First-principles data

Q: What does r2SCAN+D3(BJ) give for rhombohedral As2S2Se (R3m) (+1% biaxial strain parallel to (0001))?
A: The orientationally averaged effective hole mass (harmonic average) is 0.416 m_e, the E_strained − E_unstrained is 1.865 meV atom⁻¹ and the avg. in-plane stress (+ = tension) is 1.452 GPa.

Q: What does TM give for tetragonal Mn5VTa4 (P4/mmm) (-1% biaxial strain parallel to (001))?
A: The electronic DOS in a window of about ±0.2 eV centered on the Fermi energy is 0.270 states/eV per atom.

Q: What does PBEsol give for GaSiO3 (P-31m)?
A: The static ε_r is 8.1.

Q: What does SevenNet-0 (machine-learned potential) give for trigonal Cu5Pt4Co3 (P3m1)?
A: The shear modulus (VRH average) is 38.03 GPa, the Hill Young's modulus E_H is 105.7 GPa, the C11 is 269.2 GPa, the C12 is 168.7 GPa, the C13 is 94.89 GPa and the C33 is 216.9 GPa.